compound	space group	system	functional	result	measured
S1 Sn1 Y2	R-3m, No. 166	-	PBEsol	mass density 5.700 g cm⁻³; average nearest-neighbour interatomic distance 2.812 Å; cell parameter a 3.817 Å; length of lattice vector c 22.76 Å; avg. NN distance at the Sn site (6 neighbors) 3.131 Å	-
In6 P1 Sb5	C222, No. 21	-	r²SCAN	mass density 5.497 g cm⁻³; average nearest-neighbour interatomic distance 2.735 Å; cell parameter a 6.447 Å; b lattice parameter 19.31 Å; length of lattice vector c 6.448 Å; Sb–neighbour distance averaged over the 4 closest atoms 2.829 Å	-
zinc-blende CdS	F-43m	-1% biaxial strain in the (110) plane	r²SCAN	mass density 4.757 g cm⁻³; average nearest-neighbour interatomic distance 2.538 Å; min. Cd–1NN distance 2.538 Å; longest Cd bond length in the first coordination shell 2.541 Å; lattice strain perpendicular to the (110) planes 1.056 %	unstrained CdS (cubic, F-43m): density = 4.82 g/cm³
Fr2KH3	I4/mmm	-	r²SCAN	mass density 4.405 g cm⁻³; average nearest-neighbour interatomic distance 2.952 Å; cell parameter a 4.447 Å; length of lattice vector c 18.61 Å; avg. NN distance at the K site (6 neighbors) 3.031 Å	-
quaternary Heusler MnCoNiSn	-	(001) in-plane biaxial strain of -0.5%	r²SCAN	mass density 8.827 g cm⁻³; average nearest-neighbour interatomic distance 2.611 Å; min. Mn–1NN distance 2.611 Å; longest Mn bond length in the first coordination shell 2.611 Å; lattice strain perpendicular to the (001) planes 0.599 %	-
Cu	R-3m	-	r²SCAN	mass density 9.225 g cm⁻³; average nearest-neighbour interatomic distance 2.521 Å; cell parameter a 2.521 Å; length of lattice vector c 18.71 Å; shortest Cu–X distance (X any atom) 2.521 Å	Cu (Fm-3m): density = 8960 kg/m³, or 8.96 g/cm³ (at STP)
Ag1 Pd2 Pt1	P4/mmm, No. 123	-	r²SCAN	mass density 13.79 g cm⁻³; average nearest-neighbour interatomic distance 2.764 Å; cell parameter a 2.764 Å; length of lattice vector c 8.129 Å; avg. NN distance at the Ag site (12 neighbors) 2.824 Å	-
Mo1 Rh3 Ru3 W1	Amm2, No. 38	-	r²SCAN	mass density 13.24 g cm⁻³; average nearest-neighbour interatomic distance 2.673 Å; cell parameter a 4.338 Å; b lattice parameter 5.454 Å; length of lattice vector c 9.457 Å; avg. NN distance at the Rh site (12 neighbors) 2.704 Å	-
RaPbSO6	P312	-	r²SCAN	mass density 6.791 g cm⁻³; average nearest-neighbour interatomic distance 1.864 Å; cell parameter a 5.233 Å; length of lattice vector c 5.786 Å; avg. NN distance at the S site (6 neighbors) 1.692 Å	-
Au3 Cu1	Cmmm, No. 65	-	r²SCAN	mass density 16.73 g cm⁻³; average nearest-neighbour interatomic distance 2.803 Å; cell parameter a 5.606 Å; b lattice parameter 7.889 Å; length of lattice vector c 2.938 Å; avg. NN distance at the Cu site (12 neighbors) 2.844 Å	-
Al1 Ca1 Hf1 Ir1	F-43m, No. 216	-	HSE06	mass density 10.22 g cm⁻³; average nearest-neighbour interatomic distance 2.848 Å; cell parameter a 6.577 Å; avg. NN distance at the Ca site (8 neighbors) 2.848 Å	-
Ca1 Ge1 Li2 S2 Se2	Fmm2, No. 42	-	HSE06	mass density 3.391 g cm⁻³; average nearest-neighbour interatomic distance 2.421 Å; cell parameter a 9.233 Å; b lattice parameter 9.568 Å; length of lattice vector c 7.730 Å; avg. NN distance at the Ca site (8 neighbors) 3.145 Å	-